PBEsol on r2SCAN+rVV10 geometries predicts that a shorted capacitor of tetragonal (P4mm) PbTiO3 (001) between VN(001) electrodes (17 cation planes thick, ending in PbO, rock-salt VN strained to fit the film, abrupt single-domain model) (remark: not checked against measurements; the electrode is strained by up to 5.3%; carriers spilled into the film in r2SCAN+rVV10, so barriers and fields reflect a pinned band edge, not the interface) has a through-thickness electric field in the film (positive along P, negative against it) of 0.2 MV/cm.
r2SCAN+rVV10 predicts that a short-circuited CoAl(001)/AlN(0001)/CoAl(001) capacitor with a wurtzite film and Al-terminated electrodes (8 cation planes thick, CsCl-type CoAl strained to fit the film, abrupt single-domain model) (remark: not checked against measurements) has a through-thickness electric field in the film (positive along P, negative against it) of 6.7 MV/cm.
r2SCAN+rVV10 gives a shorted capacitor of wurtzite Al0.67Sc0.33N (0001) between Rh(110) electrodes (8 cation planes thick, ordered alloy with zigzag chains of the rarer cation, fcc Rh strained to fit the film, abrupt single-domain model) (remark: not checked against measurements; the electrode is strained by up to 5.0%) a through-thickness electric field in the film (positive along P, negative against it) of -5.5 MV/cm.
r2SCAN+rVV10 gives a shorted capacitor of polar (Pca21) Hf0.5Zr0.5O2 (001) between Mo(110) electrodes (8 cation planes thick, ordered alloy, bcc Mo strained to fit the film, abrupt single-domain model, polarization counted from cubic fluorite, with 1/2 O added for each outermost cation at its top interface, polarized away from the top interface) (remark: not checked against measurements) a through-thickness electric field in the film (positive along P, negative against it) of -0.1 MV/cm.